First-principles data

Task: estimate the DFT-r2SCAN result for MgBe₅B₄O₁₂ (P2/m) (remark: doubtful: it includes the strain energy of another functional's geometry).
Answer: formation energy referenced to the Pnnm phases of Mg₃B₂O₆ and Be₃B₂O₆ 56.62 meV atom⁻¹